Computed values

Compound & Space group & Method & Result \\
\hline
orthorhombic Ga$_{4}$IrRuY$_{2}$ & Amm2 & r2SCAN & Fermi-level density of states g(E$_{F}$) in the presence of SOC 0.68 per eV per atom \\
orthorhombic Zn$_{2}$PtLa & Cmcm & r2SCAN & Fermi-level density of states g(E$_{F}$) in the presence of SOC 0.42 per eV per atom; atomisation energy per atom including spin-orbit effects 3.74 eV atom⁻¹ \\
Mn2Pd9Bi & P4/mmm & r2SCAN & Fermi-level density of states g(E$_{F}$) in the presence of SOC 0.64 per eV per atom \\
orthorhombic Ir$_{3}$Fe$_{2}$Cr & Cmmm & r2SCAN & Fermi-level density of states g(E$_{F}$) in the presence of SOC 0.57 per eV per atom; atomisation energy per atom including spin-orbit effects 5.51 eV atom⁻¹ \\
orthorhombic Al$_{5}$Ir$_{6}$Nb & Immm & r2SCAN & Fermi-level density of states g(E$_{F}$) in the presence of SOC 0.25 per eV per atom; atomisation energy per atom including spin-orbit effects 6.10 eV atom⁻¹ \\
monoclinic Pt$_{4}$Mg$_{7}$Sr$_{3}$ & C2/m & r2SCAN & Fermi-level density of states g(E$_{F}$) in the presence of SOC 0.43 per eV per atom \\
monoclinic NbTa$_{2}$TiC$_{4}$ & P2/m & r2SCAN & Fermi-level density of states g(E$_{F}$) in the presence of SOC 0.32 per eV per atom; atomisation energy per atom including spin-orbit effects 7.84 eV atom⁻¹ \\
rhombohedral Rh$_{4}$Hf$_{3}$Mg & R-3m & r2SCAN & Fermi-level density of states g(E$_{F}$) in the presence of SOC 0.76 per eV per atom; atomisation energy per atom including spin-orbit effects 6.01 eV atom⁻¹ \\